Computed values

Ca5SeS4 (space group C2/m), electrons; HSE06 + SOC; absolute Seebeck coefficient S(T = 900 K) at doping level N = 1e+18 cm⁻³ -638 uV/K; absolute Seebeck coefficient S(T = 900 K) at doping level N = 1e+19 cm⁻³ -440 uV/K; absolute Seebeck coefficient S(T = 900 K) at doping level N = 1e+20 cm⁻³ -248 uV/K; absolute Seebeck coefficient S(T = 900 K) at doping level N = 1e+21 cm⁻³ -86 uV/K
Ba$_5$OSe$_4$ (space group I4, #79), holes; HSE06 + SOC; absolute Seebeck coefficient S(T = 900 K) at doping level N = 1e+18 cm⁻³ 730 uV/K; absolute Seebeck coefficient S(T = 900 K) at doping level N = 1e+19 cm⁻³ 532 uV/K; absolute Seebeck coefficient S(T = 900 K) at doping level N = 1e+20 cm⁻³ 337 uV/K; absolute Seebeck coefficient S(T = 900 K) at doping level N = 1e+21 cm⁻³ 157 uV/K
BiInSe2 (space group R3m), holes; r2SCAN + SOC (remark: The undoped crystal's own electrons and holes change the coefficient by 10 μV/K or more up to 10¹⁸ per cm³ at 300 K, up to 10¹⁹ at 600 K and up to 10²⁰ at 900 K, and the second set's often at heavier doping and lower temperature too. Those values hang on the gap, and on giving electrons and holes the same relaxation time. r2SCAN usually makes a gap too narrow. HSE06 gives these bands a gap of 0.20 eV); absolute Seebeck coefficient S(T = 900 K) at doping level N = 1e+18 cm⁻³ 41 uV/K; absolute Seebeck coefficient S(T = 900 K) at doping level N = 1e+19 cm⁻³ 116 uV/K; absolute Seebeck coefficient S(T = 900 K) at doping level N = 1e+20 cm⁻³ 248 uV/K; absolute Seebeck coefficient S(T = 900 K) at doping level N = 1e+21 cm⁻³ 119 uV/K
fluorite-type SrCl2 (space group Fm-3m), electrons; r2SCAN + SOC; absolute Seebeck coefficient S(T = 900 K) at doping level N = 1e+18 cm⁻³ -704 uV/K; absolute Seebeck coefficient S(T = 900 K) at doping level N = 1e+19 cm⁻³ -506 uV/K; absolute Seebeck coefficient S(T = 900 K) at doping level N = 1e+20 cm⁻³ -310 uV/K; absolute Seebeck coefficient S(T = 900 K) at doping level N = 1e+21 cm⁻³ -132 uV/K
CaLa$_2$B$_{10}$O$_{19}$ (space group C2, #5), n-type carriers; r2SCAN + SOC (remark: The electrons are so heavy that they may hop rather than move in bands, which the calculation assumes); absolute Seebeck coefficient S(T = 900 K) at doping level N = 1e+18 cm⁻³ -922 uV/K; absolute Seebeck coefficient S(T = 900 K) at doping level N = 1e+19 cm⁻³ -724 uV/K; absolute Seebeck coefficient S(T = 900 K) at doping level N = 1e+20 cm⁻³ -525 uV/K; absolute Seebeck coefficient S(T = 900 K) at doping level N = 1e+21 cm⁻³ -326 uV/K
ReTe$_2$ (space group P$\bar{1}$, #2), holes; HSE06 + SOC; absolute Seebeck coefficient S(T = 900 K) at doping level N = 1e+18 cm⁻³ 309 uV/K; absolute Seebeck coefficient S(T = 900 K) at doping level N = 1e+19 cm⁻³ 444 uV/K; absolute Seebeck coefficient S(T = 900 K) at doping level N = 1e+20 cm⁻³ 271 uV/K; absolute Seebeck coefficient S(T = 900 K) at doping level N = 1e+21 cm⁻³ 89 uV/K
LaZr$_2$F$_{11}$ (space group Ibam, #72), n-type carriers; r2SCAN + SOC; absolute Seebeck coefficient S(T = 900 K) at doping level N = 1e+18 cm⁻³ -776 uV/K; absolute Seebeck coefficient S(T = 900 K) at doping level N = 1e+19 cm⁻³ -577 uV/K; absolute Seebeck coefficient S(T = 900 K) at doping level N = 1e+20 cm⁻³ -379 uV/K; absolute Seebeck coefficient S(T = 900 K) at doping level N = 1e+21 cm⁻³ -179 uV/K
Sr$_2$Sb$_2$O$_2$Se$_3$ (space group C2/m, #12), n-type carriers; HSE06 + SOC; absolute Seebeck coefficient S(T = 900 K) at doping level N = 1e+18 cm⁻³ -643 uV/K; absolute Seebeck coefficient S(T = 900 K) at doping level N = 1e+19 cm⁻³ -453 uV/K; absolute Seebeck coefficient S(T = 900 K) at doping level N = 1e+20 cm⁻³ -262 uV/K; absolute Seebeck coefficient S(T = 900 K) at doping level N = 1e+21 cm⁻³ -103 uV/K
stannite Ag2CdGeSe4 (space group I-42m), holes; r2SCAN + SOC (remark: The undoped crystal's own electrons and holes change the coefficient by 10 μV/K or more up to 10¹⁹ per cm³ at 600 K and up to 10²⁰ at 900 K, and the second set's often at heavier doping and lower temperature too. Those values, of which some even have their sign reversed, hang on the gap, and on giving electrons and holes the same relaxation time. r2SCAN usually makes a gap too narrow. HSE06 gives these bands a gap of 0.81 eV); absolute Seebeck coefficient S(T = 900 K) at doping level N = 1e+18 cm⁻³ -114 uV/K; absolute Seebeck coefficient S(T = 900 K) at doping level N = 1e+19 cm⁻³ 51 uV/K; absolute Seebeck coefficient S(T = 900 K) at doping level N = 1e+20 cm⁻³ 321 uV/K; absolute Seebeck coefficient S(T = 900 K) at doping level N = 1e+21 cm⁻³ 164 uV/K
half-Heusler ScAuSn, n-type carriers; r2SCAN + SOC (remark: The undoped crystal's own electrons and holes change the coefficient by 10 μV/K or more up to 10¹⁹ per cm³ at 300 K, up to 10²⁰ at 600 K and up to 10²⁰ at 900 K, and the second set's often at heavier doping and lower temperature too. Those values hang on the gap, and on giving electrons and holes the same relaxation time. r2SCAN usually makes a gap too narrow. HSE06 gives these bands a gap of 0.17 eV); absolute Seebeck coefficient S(T = 900 K) at doping level N = 1e+18 cm⁻³ -28 uV/K; absolute Seebeck coefficient S(T = 900 K) at doping level N = 1e+19 cm⁻³ -38 uV/K; absolute Seebeck coefficient S(T = 900 K) at doping level N = 1e+20 cm⁻³ -119 uV/K; absolute Seebeck coefficient S(T = 900 K) at doping level N = 1e+21 cm⁻³ -119 uV/K
Ag2GeTeO6 (space group R3), holes; r2SCAN + SOC (remark: The undoped crystal's own electrons and holes change the coefficient by 10 μV/K or more up to 10¹⁸ per cm³ at 600 K and up to 10¹⁹ at 900 K, and the second set's often at heavier doping and lower temperature too. Those values, of which some even have their sign reversed, hang on the gap, and on giving electrons and holes the same relaxation time. r2SCAN usually makes a gap too narrow. HSE06 gives these bands a gap of 1.97 eV); absolute Seebeck coefficient S(T = 900 K) at doping level N = 1e+18 cm⁻³ -270 uV/K; absolute Seebeck coefficient S(T = 900 K) at doping level N = 1e+19 cm⁻³ 439 uV/K; absolute Seebeck coefficient S(T = 900 K) at doping level N = 1e+20 cm⁻³ 440 uV/K; absolute Seebeck coefficient S(T = 900 K) at doping level N = 1e+21 cm⁻³ 243 uV/K
K(NH$_3$)$_2$NH$_2$ (space group C222$_1$, #20), holes; HSE06 + SOC; absolute Seebeck coefficient S(T = 900 K) at doping level N = 1e+18 cm⁻³ 832 uV/K; absolute Seebeck coefficient S(T = 900 K) at doping level N = 1e+19 cm⁻³ 633 uV/K; absolute Seebeck coefficient S(T = 900 K) at doping level N = 1e+20 cm⁻³ 435 uV/K; absolute Seebeck coefficient S(T = 900 K) at doping level N = 1e+21 cm⁻³ 235 uV/K
Au3NbTe2Se2 (space group Cmm2), holes; HSE06 + SOC; absolute Seebeck coefficient S(T = 900 K) at doping level N = 1e+18 cm⁻³ 559 uV/K; absolute Seebeck coefficient S(T = 900 K) at doping level N = 1e+19 cm⁻³ 366 uV/K; absolute Seebeck coefficient S(T = 900 K) at doping level N = 1e+20 cm⁻³ 204 uV/K; absolute Seebeck coefficient S(T = 900 K) at doping level N = 1e+21 cm⁻³ 108 uV/K
LiNb$_3$O$_8$ (space group P2$_1$/c, #14), n-type carriers; r2SCAN + SOC (remark: The electrons are so heavy that they may hop rather than move in bands, which the calculation assumes); absolute Seebeck coefficient S(T = 900 K) at doping level N = 1e+18 cm⁻³ -801 uV/K; absolute Seebeck coefficient S(T = 900 K) at doping level N = 1e+19 cm⁻³ -602 uV/K; absolute Seebeck coefficient S(T = 900 K) at doping level N = 1e+20 cm⁻³ -404 uV/K; absolute Seebeck coefficient S(T = 900 K) at doping level N = 1e+21 cm⁻³ -206 uV/K
CuGa5S8 (space group P-42m), holes; HSE06 + SOC; absolute Seebeck coefficient S(T = 900 K) at doping level N = 1e+18 cm⁻³ 776 uV/K; absolute Seebeck coefficient S(T = 900 K) at doping level N = 1e+19 cm⁻³ 577 uV/K; absolute Seebeck coefficient S(T = 900 K) at doping level N = 1e+20 cm⁻³ 379 uV/K; absolute Seebeck coefficient S(T = 900 K) at doping level N = 1e+21 cm⁻³ 180 uV/K
KNbO$_3$ (space group Amm2, #38), n-type carriers; HSE06 + SOC; absolute Seebeck coefficient S(T = 900 K) at doping level N = 1e+18 cm⁻³ -651 uV/K; absolute Seebeck coefficient S(T = 900 K) at doping level N = 1e+19 cm⁻³ -454 uV/K; absolute Seebeck coefficient S(T = 900 K) at doping level N = 1e+20 cm⁻³ -274 uV/K; absolute Seebeck coefficient S(T = 900 K) at doping level N = 1e+21 cm⁻³ -146 uV/K